Calculated properties

r2SCAN and r2SCAN+rVV10 run on ClO2GeF5 in C2221 finished: largest electronic linear electro-optic coefficient r^el = 2.45 pm/V
r2SCAN+U run on MnCoNiF6 in P42nm finished: rms atomic displacement of nickel per Cartesian direction at 298 K = 0.079 Å, rms atomic displacement of cobalt per Cartesian direction at 298 K = 0.081 Å, rms atomic displacement of manganese per Cartesian direction at 298 K = 0.087 Å, rms atomic displacement of fluorine per Cartesian direction at 298 K = 0.109 Å
r2SCAN+rVV10 run on CoCs2Se2 in Ibam finished: formation energy per atom = -1.02 eV atom⁻¹
r2SCAN run on Heusler AlTiCo2 in Fm-3m finished: rate of change of the top mode's frequency with pressure = 3.2 cm-1/GPa, Grueneisen coefficient of the highest-lying vibrational mode = 1.56, minimum mode Grüneisen parameter γ_min (ω ≥ 50 cm-1) = 1.52, B_0 = 173 GPa